First-principles data

Compound  Symmetry  System  Theory  Result
cubic ZnCuPtTa  F-43m  -  PET-MAD-S 1.6 (machine-learned potential)  formation energy -0.35 eV per atom
monoclinic Sc<sub>8</sub>C<sub>2</sub>N<sub>3</sub>  C2/m  (110)-oriented surface, 11.0 Å film  DFT (PBEsol)  surface energy 1.68 J/m²
ScAl2N3  P3m1  neutral Sc vacancy (site 2 of 2), 48-atom cell  GW (G0W0@r2SCAN)  calculated widest gap near the Fermi level 1.784 eV; calculated gap between filled and empty levels 1.097 eV
tetragonal NiPtGe  P4/nmm  V<sub>Ni</sub><sup>×</sup>, 24-atom cell  AM05  density of states within about 0.4 eV of the Fermi level 0.239 states/eV per atom